Calculated properties

| crystal | symmetry | system | functional | remark | mean electron mass [electron masses] | observed |
|---|---|---|---|---|---|---|
| KLiTa₂O₆ | R3 | - | mBJ | - | 1.17 | - |
| Sr2BiTaO6 | Pmm2 | - | DFT (LDA) | - | 2.22 | - |
| CdGe₂I₆ | P-3m1 | +0.75% shear strain between [11-20] and [1-100] | rev-vdW-DF2 | doubtful | 0.63 | - |
| Sr₂ZrHfO₆ | Amm2 | at 6 GPa | DFT-r2SCAN | - | 0.52 | - |
| Mg3Zn5Te8 | Pm | - | DFT-PBE | - | 0.12 | - |
| Si (silicon) | C2/m | +3.6% uniaxial strain along [100] | GFN1-xTB (tight binding) | doubtful | 0.40 | unstrained Si (phase not stated): electron mass 0.19 m_e (smallest effective mass) |
| ordered Mg₀.₇₅Hg₀.₂₅O | Cmmm | - | DFT (LDA) | - | 0.21 | - |
| ordered Sn₀.₅Si₀.₅O₂ | Cmmm | +1.5% biaxial strain in the (010) plane, other dimensions held | DFT-PBE | - | 0.23 | - |
| Cd₂Sb₂O₇ (cadmium pyroantimonate) | C2/m | - | PW91 | - | 0.25 | - |
| Cs₂PbSnI₆ | P4/m | - | DFT-PBEsol | - | 0.13 | - |
| AgCu₃O₂ | R-3m | - | DFT-PBEsol | doubtful | 0.80 | - |
| Sb₂S₃ (antimony trisulfide) | - | sheet, +2% uniaxial strain in its plane, at right angles to a shortest lattice vector, other dimensions held | DFT-PBEsol | - | 0.21 | - |
| MgGeNP | P3m1 | +2% uniaxial strain along [11-20] | optB88-vdW | - | 0.31 | - |
| Bi₂Se₃ (bismuth selenide) | - | sheet | r2SCAN+D3(BJ) | - | 0.17 | - |
| NbCl5 | I4/m | - | r2SCAN+D3(BJ) | - | 1.35 | - |
| Ag₂CO₃ (silver carbonate) | C2/m | at 5 GPa | DFT-PBE | doubtful: the gap is so narrow that the bands may be inverted | 0.52 | - |